DFT results

MnNbO4 (Cmmm) by PET-OMat-S (machine-learned potential) (remark: not the ground state) → lowest optical phonon at the zone centre (negative if imaginary) -48.58 cm⁻¹
O10SiZr4 (R-3m) by SevenNet-l3i5 (machine-learned potential) → lowest optical phonon at the zone centre (negative if imaginary) -425.6 cm⁻¹
CoRuSi4 (P4/mmm) by MACE-MPA-0 (machine-learned potential) → lowest optical phonon at the zone centre (negative if imaginary) 156.8 cm⁻¹
Al6NbTa (Cmmm), (010) in-plane biaxial strain of -0.75% by GGA-PBEsol → lowest optical phonon at the zone centre (negative if imaginary) 147.1 cm⁻¹